DFT results

We ran harmonic transition-state theory on RPBE//rev-vdW-DF2 on *BH2Br → *BH2 + *Br over Mo(110) (remark: the saddle is mainly another motion than the bond's breaking) and found that its log10 k_f(200 °C) in s⁻¹ is 11.7, its log10 k_f(300 °C) in s⁻¹ is 11.8, its log10 k_f(400 °C) in s⁻¹ is 11.9, its log10 of the reverse rate constant in s⁻¹ at 300 °C, per site at unit coverages is 2.8 and its log10 of the reactive sticking coefficient at 300 °C is 0.0.
When *BH2Cl → *BHCl + *H over Ru(0001) is calculated with harmonic transition-state theory on r²SCAN+rVV10//rev-vdW-DF2 (remark: the same calculation in rev-vdW-DF2 missed its lab check on barriers), the log10 k_f(200 °C) in s⁻¹ is 12.3, the log10 k_f(300 °C) in s⁻¹ is 12.6, the log10 k_f(400 °C) in s⁻¹ is 12.7, the log10 of the reverse rate constant in s⁻¹ at 300 °C, per site at unit coverages is 11.7 and the log10 of the reactive sticking coefficient at 300 °C is 0.0.
We ran harmonic transition-state theory on rev-vdW-DF2 on the reaction Sc(Me-amd)2* + H* → Sc(Me-amd)* + HMe-amd* on Al/Sc-terminated Al3Sc(111) (HMe-amd: N,N'-dimethylacetamidine, Me-amd: N,N'-dimethylacetamidinate) (remark: this method missed its lab check on barriers) and found that its 200 °C forward rate constant per site at unit coverages, log10(k/s⁻¹) is -9.7, its 300 °C forward rate constant per site at unit coverages, log10(k/s⁻¹) is -5.8, its 400 °C forward rate constant per site at unit coverages, log10(k/s⁻¹) is -3.1 and its log10 of the reverse rate constant in s⁻¹ at 300 °C, per site at unit coverages is 6.5.
We ran harmonic transition-state theory on RPBE//rev-vdW-DF2 on the surface reaction MoF2(ads) + H(ads) → MoF(ads) + HF(ads) on Mo/N-terminated β-Mo2N(001) and found that its 200 °C forward rate constant per site at unit coverages, log10(k/s⁻¹) is -2.9, its 300 °C forward rate constant per site at unit coverages, log10(k/s⁻¹) is 0.1, its 400 °C forward rate constant per site at unit coverages, log10(k/s⁻¹) is 2.3 and its log10 of the reverse rate constant in s⁻¹ at 300 °C, per site at unit coverages is 11.0.
When the reaction SiI3* → SiI2* + I* on Si-terminated Mo3Si(110) is calculated with harmonic transition-state theory on optB88-vdW//rev-vdW-DF2 (remark: the same calculation in rev-vdW-DF2 missed its lab check on barriers), the log10 k_f(200 °C) in s⁻¹ is 10.9, the log10 k_f(300 °C) in s⁻¹ is 11.3, the log10 k_f(400 °C) in s⁻¹ is 11.5 and the log10 of the reverse rate constant in s⁻¹ at 300 °C, per site at unit coverages is 9.8.
We ran harmonic transition-state theory on optB88-vdW//rev-vdW-DF2 on the reaction SiHCl* → SiCl* + H* on Ir(111) (remark: the same calculation in rev-vdW-DF2 missed its lab check on barriers; the saddle is mainly another motion than the bond's breaking) and found that its log10 k_f(200 °C) in s⁻¹ is 11.0, its log10 k_f(300 °C) in s⁻¹ is 11.3, its log10 k_f(400 °C) in s⁻¹ is 11.5 and its log10 of the reverse rate constant in s⁻¹ at 300 °C, per site at unit coverages is 4.8.
We ran harmonic transition-state theory on r²SCAN+rVV10//rev-vdW-DF2 on *CH3CH → *CH2CH + *H over Rh(111) (remark: the same calculation in rev-vdW-DF2 missed its lab check on barriers; the slab's lower magnetic state isn't used) and found that its log10 k_f(200 °C) in s⁻¹ is 7.8, its log10 k_f(300 °C) in s⁻¹ is 8.7, its log10 k_f(400 °C) in s⁻¹ is 9.3 and its log10 of the reverse rate constant in s⁻¹ at 300 °C, per site at unit coverages is 6.8.
We ran harmonic transition-state theory on optB88-vdW//rev-vdW-DF2 on the reaction CH3NH2* → CH2NH2* + H* on Si-terminated C49-TiSi2(021) (axes a < c < b) (remark: the same calculation in rev-vdW-DF2 missed its lab check on barriers) and found that its log10 k_f(200 °C) in s⁻¹ is 0.0, its log10 k_f(300 °C) in s⁻¹ is 2.0, its log10 k_f(400 °C) in s⁻¹ is 3.4, its log10 of the reverse rate constant in s⁻¹ at 300 °C, per site at unit coverages is -1.3 and its log10 of the reactive sticking coefficient at 300 °C is -6.3.
We ran harmonic transition-state theory on r²SCAN+rVV10//rev-vdW-DF2 on I2* dissociation into 2 I* on the Si-terminated (112) surface of tetragonal MoSi2 (remark: the same calculation in rev-vdW-DF2 missed its lab check on barriers; the saddle is mainly another motion than the bond's breaking) and found that its log10 k_f(200 °C) in s⁻¹ is 11.4, its log10 k_f(300 °C) in s⁻¹ is 11.5, its log10 k_f(400 °C) in s⁻¹ is 11.6, its log10 of the reverse rate constant in s⁻¹ at 300 °C, per site at unit coverages is -6.9 and its log10 of the reactive sticking coefficient at 300 °C is 0.0.
When the reaction CuO(hfac)* → Cu(hfac)* + O* on Cu(111) (hfac: hexafluoroacetylacetonate) is calculated with harmonic transition-state theory on RPBE//rev-vdW-DF2, the log10 k_f(200 °C) in s⁻¹ is 10.3, the log10 k_f(300 °C) in s⁻¹ is 10.7, the log10 k_f(400 °C) in s⁻¹ is 10.9 and the log10 of the reverse rate constant in s⁻¹ at 300 °C, per site at unit coverages is 10.0.
We ran harmonic transition-state theory on r²SCAN+rVV10//rev-vdW-DF2 on the reaction Ir(Cp)* + H* → Ir* + CpH* on Al/Ir-terminated IrAl(110) (remark: the same calculation in rev-vdW-DF2 missed its lab check on barriers; only an estimate, as no saddle converged) and found that its 200 °C forward rate constant per site at unit coverages, log10(k/s⁻¹) is -21.2, its 300 °C forward rate constant per site at unit coverages, log10(k/s⁻¹) is -15.7, its 400 °C forward rate constant per site at unit coverages, log10(k/s⁻¹) is -11.8 and its log10 of the reverse rate constant in s⁻¹ at 300 °C, per site at unit coverages is -4.6.
When the step H2* + O* → OH* + H* on the (110) facet of W is calculated with harmonic transition-state theory on r²SCAN+rVV10//rev-vdW-DF2 (remark: the same calculation in rev-vdW-DF2 missed its lab check on barriers), the 200 °C forward rate constant per site at unit coverages, log10(k/s⁻¹) is 1.5, the 300 °C forward rate constant per site at unit coverages, log10(k/s⁻¹) is 3.5, the 400 °C forward rate constant per site at unit coverages, log10(k/s⁻¹) is 4.8 and the log10 of the reverse rate constant in s⁻¹ at 300 °C, per site at unit coverages is 6.5.
When CC(O)CC(CF2)O_ads → CCCC(CF2)O_ads + O_ads on aluminum-terminated theta-phase CuAl2(001) is calculated with harmonic transition-state theory on optB88-vdW//rev-vdW-DF2 (remark: the same calculation in rev-vdW-DF2 missed its lab check on barriers; the surface itself rearranges; only an estimate, as no saddle converged), the log10 k_f(200 °C) in s⁻¹ is 9.2, the log10 k_f(300 °C) in s⁻¹ is 9.9, the log10 k_f(400 °C) in s⁻¹ is 10.4 and the log10 of the reverse rate constant in s⁻¹ at 300 °C, per site at unit coverages is -4.8.
We ran harmonic transition-state theory on rev-vdW-DF2 on the surface reaction CH2N* → CH2* + N* on the Si-terminated MnP-type RhSi(011) surface (axes b < a < c) (remark: this method missed its lab check on barriers) and found that its log10 k_f(200 °C) in s⁻¹ is -8.8, its log10 k_f(300 °C) in s⁻¹ is -5.2, its log10 k_f(400 °C) in s⁻¹ is -2.7 and its log10 of the reverse rate constant in s⁻¹ at 300 °C, per site at unit coverages is 3.4.
We ran harmonic transition-state theory on rev-vdW-DF2 on *CH2OH → *CHOH + *H over Co(0001) (remark: this method missed its lab check on barriers) and found that its log10 k_f(200 °C) in s⁻¹ is 10.2, its log10 k_f(300 °C) in s⁻¹ is 10.8, its log10 k_f(400 °C) in s⁻¹ is 11.2 and its log10 of the reverse rate constant in s⁻¹ at 300 °C, per site at unit coverages is 7.1.
When H atom transfer from adsorbed NH3 to the Si-terminated NbSi2(10-12) surface, leaving NH2* is calculated with harmonic transition-state theory on optB88-vdW//rev-vdW-DF2 (remark: the same calculation in rev-vdW-DF2 missed its lab check on barriers), the log10 k_f(200 °C) in s⁻¹ is 2.9, the log10 k_f(300 °C) in s⁻¹ is 4.6, the log10 k_f(400 °C) in s⁻¹ is 5.7, the log10 of the reverse rate constant in s⁻¹ at 300 °C, per site at unit coverages is -3.1 and the log10 of the reactive sticking coefficient at 300 °C is -4.3.